Simulation summary

At the HSE06 level, CaIrCoSi2 (#119) shows a C33 of 209.5 GPa, a C44 of 90.29 GPa, a Poisson's ratio (Hill) of 0.213, a polycrystalline P-wave velocity of 6.001 km s⁻¹, a transverse elastic wave velocity in the polycrystal of 3.624 km s⁻¹ and an elastic Debye temperature θD of 476.1 K. At the PBEsol level, WPtGe (#129) shows a C33 of 208.8 GPa, a C44 of 45.74 GPa, an orientationally averaged unscreened plasma frequency of 4.464 eV, a Drude ħω_p (ab-plane component) of 5.176 eV, an orientationally averaged ρλ figure of merit of 12.11 10⁻¹⁶ Ω m² and a ρλ figure of merit for basal-plane transport of 9.265 10⁻¹⁶ Ω m². At the PBEsol level, Mo3W2Ru (P4/mmm) shows a C33 of 421.9 GPa, a C44 of 121.2 GPa, an orientationally averaged unscreened plasma frequency of 5.032 eV, a Drude ħω_p (ab-plane component) of 5.197 eV, a Drude ħω_p (c-axis component) of 4.684 eV and an orientationally averaged ρλ figure of merit of 8.168 10⁻¹⁶ Ω m². At the HSE06+D3(BJ) level, Ag2ThBr6 (#162) shows a C33 of 29.85 GPa, a C44 of 6.63 GPa and a Poisson's ratio (Hill) of 0.323. According to PBEsol, MgLu2SiO6 (#148) has a C33 of 296.8 GPa, a C44 of 59.04 GPa, a Poisson's ratio (Hill) of 0.291, a polycrystalline P-wave velocity of 5.575 km s⁻¹, a transverse elastic wave velocity in the polycrystal of 3.029 km s⁻¹ and an elastic Debye temperature θD of 465.6 K. According to HISS, LaZnSi (#194) has a C33 of 130.1 GPa, a C44 of 67.53 GPa, a Poisson's ratio (Hill) of 0.181, a polycrystalline P-wave velocity of 5.494 km s⁻¹, a transverse elastic wave velocity in the polycrystal of 3.428 km s⁻¹ and an elastic Debye temperature θD of 398.3 K. At the PBEsol level, LaRhPb3 (#107) shows a C33 of 95.59 GPa, a C44 of 1.06 GPa and a Poisson's ratio (Hill) of 0.434. At the HISS+SOC level, Sc2HfInC (#123) shows a C33 of 320.4 GPa, a C44 of 101.5 GPa, a Poisson's ratio (Hill) of 0.172, a polycrystalline P-wave velocity of 6.114 km s⁻¹, a transverse elastic wave velocity in the polycrystal of 3.847 km s⁻¹ and an elastic Debye temperature θD of 478.4 K.